Simulation summary

rhombohedral BiSbSeTe2 (R3m, rhombohedral), two-dimensional structure, 2 layers
functional: HSE06@PBE
remark: doubtful
conduction band minimum below the vacuum level: 4.27 eV

trigonal TaNbN (P3m1, trigonal), (11-20) facet, 7.7 Å film
functional: AM05
vacuum work function: 3.05 eV

rhombohedral ordered Ga0.2Al0.8As (R3m, rhombohedral), (11-20) facet, 6.1 Å film
functional: LDA
conduction band minimum below the vacuum level: 5.04 eV

rhombohedral ordered AlAs0.5Sb0.5 (R3m, rhombohedral), neutral As-site vacancy (V_As), 28-atom cell
functional: PBE
remark: doubtful: the moment doesn't fit the electron count, so bands are partly filled on this k-mesh
net spin magnetization integrated over the cell: 0.529 μB
largest local spin magnetic moment μ_spin: 0.031 μB

tetragonal CoNi2Si6 (I4/mmm, tetragonal), (100) facet, 3.8 Å film
functional: LDA
vacuum work function: 4.78 eV

Ca2NH (P-3m1), (11-20) surface, 7.0 Å film
functional: HSE06
calculated energy band gap: 1.42 eV

PbSiGe2 (I-42d)
functional: LAK
calculated energy band gap: 0.00 eV

monoclinic ordered InSe0.5S0.5 (P21/m, monoclinic)
functional: HSE06@PBE
calculated energy band gap: 1.31 eV

ZrNb2C3 (Immm)
functional: PET-MAD-S 1.6 (machine-learned potential)
E_form: -0.81 eV/atom

GaNbO4 (C2/m), (100) surface, 11.9 Å film
functional: r2SCAN
remark: doubtful: it includes the strain energy of another functional's geometry
specific surface energy: 1.34 J m-2

PtPd2NiGe4 (Pm), As substituting for Ge (next to 2 Ni, 3 Pd and 1 Pt), 6.25% As
functional: vdW-DF
DOS within ~0.4 eV of E_F: 0.342 states/eV per atom

germanium (Ge), (111) facet, 9.8 Å film, hydrogen-capped
functional: r2SCAN
conduction band minimum below the vacuum level: 3.83 eV

potassium chloride (KCl), (001) facet, 9.4 Å film
functional: HSE06
calculated energy band gap: 6.19 eV
expt.: bulk KCl (rocksalt, Fm-3m): band gap 8.4 eV

orthorhombic bismuth(III) selenide (Bi2Se3) (Pnma, orthorhombic), (100) facet, 11.7 Å film
functional: SevenNet-0 (machine-learned potential)
specific surface energy: 0.02 J m-2

monoclinic ordered GaAs0.6Sb0.4 (Cm, monoclinic)
functional: PBEsol0
calculated largest energy gap near the Fermi level: 1.728 eV
calculated E_gap (HOMO-LUMO): 1.728 eV
expt.: GaAs0.6Sb0.4 (alloy, F-43m): band gap 0.95 eV (298 K, E0 transition; flash-evaporated films and bulk samples, optical measurement)

monoclinic ordered Sn0.5Ge0.5O2 (P2/c, monoclinic), N atom occupying an O lattice site (N_O) (next to 1 Ge and 2 Sn), 1 in 16
functional: r2SCAN
net spin magnetization integrated over the cell: 1 μB

TbLaCo4 (F-43m)
functional: PBEsol
DOS within ~0.4 eV of E_F: 2.112 states/eV per atom
spin polarization near the Fermi level: -61.42 %
largest local spin magnetic moment μ_spin: 5.844 μB

orthorhombic VWN2 (Pmm2, orthorhombic)
functional: LDA
DOS within ~0.4 eV of E_F: 0.446 states/eV per atom

rock-salt indium(III) nitride (Fm-3m, cubic), (001) facet, 7.1 Å film
functional: PBE+D3
remark: doubtful: it includes the strain energy of another functional's geometry
specific surface energy: 1.15 J m-2

Cd3TeS2 (Cm), I substituting for Te, 1 in 6
functional: PBEsol
substitution energy: 0.47 eV

1T-platinum diselenide (P-3m1, trigonal), under -1.5% of biaxial strain in the (0001) plane
functional: GFN1-xTB (tight binding)
DOS within ~0.4 eV of E_F: 0.433 states/eV per atom

trigonal In6PAs5 (P3m1, trigonal), Se atom occupying an As lattice site (Se_As) (site 2 of 5), 1 in 20
functional: PBEsol
remark: doubtful
substitution energy: -0.28 eV

monoclinic ordered Sn0.5Ge0.5Si4Pb (Cm, monoclinic)
functional: PBEsol
atomic volume: 24.0 Å3/atom

orthorhombic IrPtCu2Al8 (C222, orthorhombic), Si atom occupying an Al lattice site (Si_Al) (next to 11 Al, 2 Cu and 2 Ir), 1 in 24
functional: PET-OMAD-S (machine-learned potential)
substitution energy: 0.16 eV

CdMg3SeTeS2 (Pmm2)
functional: PBEsol
static ε_r: 8.0

rock-salt zinc(II) oxide (Fm-3m, cubic), (001) facet, 12.8 Å film
functional: PBEsol
calculated minimum direct band gap: 2.196 eV
expt.: bulk ZnO (adamantine, P63mc): band gap 3.3 eV (300 K)

PtS-type platinum monoxide, (101) facet, 8.0 Å film
functional: r2SCAN
specific surface energy: 1.13 J m-2

orthorhombic ordered Ge0.25Si0.75O2 (Cmmm, orthorhombic), neutral antisite Ge on the Si sublattice (Ge_Si) (site 2 of 2), 24-atom cell
functional: r2SCAN0
calculated largest energy gap near the Fermi level: 6.675 eV
calculated E_gap (HOMO-LUMO): 6.675 eV

AuCu2Sn (Ama2), (100) surface, 4.3 Å film
functional: PBE+rVV10L
vacuum work function: 4.55 eV

zinc-blende gallium(III) nitride (F-43m, cubic), (110) facet, 4.8 Å film
functional: HSE06
conduction band minimum below the vacuum level: 4.01 eV
expt.: GaN (P63mc): electron affinity 4.1 eV (n-type)

rhombohedral InSbTe3 (R3m, rhombohedral), two-dimensional structure, 1 layer
functional: PBE+D4
remark: doubtful: it includes the strain energy of another functional's geometry
E_form: -0.10 eV/atom

monoclinic ordered In0.5Ga0.5Se (C2/m, monoclinic), two-dimensional structure, 1 layer
functional: HSE06@PBE
conduction band minimum below the vacuum level: 3.78 eV